Computed values

r2SCAN shifted to the HSE06 gap run on AgZrF5 [Immm] finished: direct absorption onset at α = 10 μm⁻¹ = 6.22 eV